According to vdW-DF3-opt2, Li₃SbSe₂S₂ (space group Fmm2) (remark: doubtful) has a hole conductivity effective mass (directional harmonic mean) of 0.669 m₀.

At the DFT-PBEsol level, MgHgZn₂Se₄ (space group I4̄2m) shows a hole conductivity effective mass (directional harmonic mean) of 0.223 m₀, a modulus of rigidity (Hill average) of 20.12 GPa, a Young's modulus E in the Hill approximation of 53.93 GPa, a stiffness matrix element C11 of 70.48 GPa, a stiffness matrix element C12 of 47.46 GPa and a stiffness matrix element C13 of 48.56 GPa.

At the DFT (r2SCAN) level, ordered Sr₀.₈Ca₀.₂Te (space group I4/mmm) shows a hole conductivity effective mass (directional harmonic mean) of 0.383 m₀.

According to DFT (r2SCAN), SrAl₂S₄ (space group I422) has a hole conductivity effective mass (directional harmonic mean) of 1.381 m₀, a modulus of rigidity (Hill average) of 25.47 GPa, a Young's modulus E in the Hill approximation of 63.05 GPa, a stiffness matrix element C11 of 60.01 GPa and a stiffness matrix element C12 of 23.78 GPa.

At the hybrid DFT (HSE06) level, KTlSn₂Br₆ (space group R3) shows a hole conductivity effective mass (directional harmonic mean) of 0.485 m₀, a modulus of rigidity (Hill average) of 2.37 GPa, a Young's modulus E in the Hill approximation of 6.06 GPa, a highest Γ-point phonon frequency of the simulation cell of 178.2 1/cm, a ΔH_mix relative to TlSnBr₃ (R3c) and KSnBr₃ (R3c) of 0.228 meV/atom and an isotropic Poisson ratio (VRH) of 0.279.

At the DFT (r2SCAN) level, SnGeS4 (space group P-42c) shows a hole conductivity effective mass (directional harmonic mean) of 2.861 m₀.

According to TM, Be₃Zn₂Se₂Te₃ (space group R3m) has a hole conductivity effective mass (directional harmonic mean) of 0.348 m₀.

According to rev-vdW-DF2, SnPtS₄ (space group P3̄m1) has a hole conductivity effective mass (directional harmonic mean) of 1.210 m₀, a modulus of rigidity (Hill average) of 26.72 GPa, a Young's modulus E in the Hill approximation of 66.17 GPa, a stiffness matrix element C11 of 157.3 GPa and a stiffness matrix element C12 of 45.42 GPa.

At the TASK level, ordered Ga₀.₅Al₀.₅Te (space group Pnma) shows a hole conductivity effective mass (directional harmonic mean) of 0.808 m₀.

According to MN15-L, K₃RbMgAs₂ (space group R3m) has a hole conductivity effective mass (directional harmonic mean) of 1.967 m₀.

At the DFT-PBEsol level, LuScS2O6ClF (space group Pm) shows a hole conductivity effective mass (directional harmonic mean) of 3.139 m₀, a modulus of rigidity (Hill average) of 23.45 GPa, a Young's modulus E in the Hill approximation of 61.07 GPa, a highest Γ-point phonon frequency of the simulation cell of 1030 1/cm, an isotropic Poisson ratio (VRH) of 0.302 and an isotropic aggregate V_P of 4.721 km/s.

According to mTASK, KAgMgS₂ (space group P2/c) (remark: doubtful) has a hole conductivity effective mass (directional harmonic mean) of 0.744 m₀.

At the r²SCAN+SOC level, K₃In₂Br₅ (space group I4/mmm) shows a hole conductivity effective mass (directional harmonic mean) of 0.442 m₀.

At the AK13 level, CsRbLi₂ZrSe₄ (space group P2) shows a hole conductivity effective mass (directional harmonic mean) of 1.621 m₀.

According to GLLB-SC, MgHgZnS3 (space group P3m1) has a hole conductivity effective mass (directional harmonic mean) of 0.494 m₀.

At the DFT (r2SCAN) level, BaSiP2O8 (space group C2/m) (remark: doubtful) shows a hole conductivity effective mass (directional harmonic mean) of 2.094 m₀.

According to SCAN+rVV10, GeSn₂Se₆ (space group C2/m) (remark: doubtful) has a hole conductivity effective mass (directional harmonic mean) of 0.437 m₀.

At the DFT-PBEsol level, Li₃VS₃Se (space group R3m) (remark: doubtful) shows a hole conductivity effective mass (directional harmonic mean) of 1.800 m₀.

According to TASK, HgZn₂SeTe₂ (space group P3m1) has a hole conductivity effective mass (directional harmonic mean) of 0.223 m₀.

At the DFT-PBEsol level, Na₂Sn₂O₅ (space group C2/m) (remark: doubtful) shows a hole conductivity effective mass (directional harmonic mean) of 3.211 m₀.

According to DFT-PBEsol, Ba₃BSbO₃ (space group P6₃/mmc) (remark: doubtful) has a hole conductivity effective mass (directional harmonic mean) of 0.618 m₀.

According to r²SCAN+D4, Rb₄TlF₅ (space group I4) has a hole conductivity effective mass (directional harmonic mean) of 1.666 m₀.

According to EV93, Sc₂Ga₃AlN₆ (space group Cmmm) has a hole conductivity effective mass (directional harmonic mean) of 0.393 m₀.

According to DFT (r2SCAN), CsZnInF₆ (space group P312) (remark: doubtful) has a hole conductivity effective mass (directional harmonic mean) of 6.107 m₀.